Calculated properties

[HSE06] Rb2Mn3O4 (space group C2/c, no. 15): thermal-conductivity-weighted median phonon mean free path at 300 K from HSE06 BTE calculations = 11.9 nm, four-phonon scattering fraction for heat-carrying phonons at 300 K (BTE, HSE06) = 11.3 %
[Boltzmann equation in r²SCAN+U] ZnMnTi2O6 (space group R3, no. 146): wave-like tunneling fraction of the lattice thermal conductivity at 300 K from the Boltzmann transport equation with r2SCAN+U = 9.11 %, mean relative phonon linewidth at 300 K (r2SCAN+U) = 3.0 %